First-principles data

According to RPBE ΔSCF on r2SCAN+rVV10 geometries, a surface W atom (bonded to 2 H and 10 W; level with the adsorbate-free surface's top heavy atom) beside reacted H2Se (split into Se (on W) and 2 × H (on W)) on adsorbate-free W (110) facet (coverage 0.88 per nm²) (remark: its lab check passed, but had no case like this; other products may be lower) has a BE(W 4f7/2) relative to the Fermi edge with single-line experimental calibration of 31.26 eV and a tungsten 4f7/2 core-electron binding energy shift (ΔCEBE) from the same level in the substrate of -0.13 eV.